According to r²SCAN, NbNi₈RhAl₂ (space group No. 123) has a bare intraband plasma frequency ħω_p of 2.69 eV, a minimum unscreened ħω_p over polarizations of 2.49 eV, a lowest plasmon energy ħω_pl of 13.04 eV, a −ε_1/ε_2 at 633 nm of 0.27, a solar absorptance of an opaque sample of 35 % and a VLT (10 nm film) of 15 %. According to r²SCAN, IrInSb (space group No. 216) has a bare intraband plasma frequency ħω_p of 5.57 eV, a lowest plasmon energy ħω_pl of 14.01 eV, a −ε_1/ε_2 at 633 nm of 0.11, a solar absorptance of an opaque sample of 42 %, a VLT (10 nm film) of 35 % and an average interband ε₂ between 800 and 2500 nm of 25. At the r²SCAN level, LaRuCu (space group No. 74) shows a bare intraband plasma frequency ħω_p of 3.92 eV, a minimum unscreened ħω_p over polarizations of 2.91 eV, a lowest plasmon energy ħω_pl of 10.64 eV, a −ε_1/ε_2 at 633 nm of 0.04, a solar absorptance of an opaque sample of 39 % and a VLT (10 nm film) of 17 %. At the r²SCAN level, TaNiSi (space group No. 11) shows a bare intraband plasma frequency ħω_p of 1.77 eV, a minimum unscreened ħω_p over polarizations of 1.44 eV, a lowest plasmon energy ħω_pl of 21.26 eV, a solar absorptance of an opaque sample of 47 %, a VLT (10 nm film) of 22 % and a width of the photon-energy range with hyperbolic dispersion of 0.00 eV.